DFT results

ZnPtAs in F$\bar{4}$3m, cell parameters taken from MgPtAs / HSE06 (remark: without LO-TO splitting) / highest phonon wavenumber at q = 0 (without LO–TO splitting): 144 1/cm
GaAl$_4$As$_5$ in I$\bar{4}$m2 / HSE06 / theoretical E$_{gap}$: 2.07 eV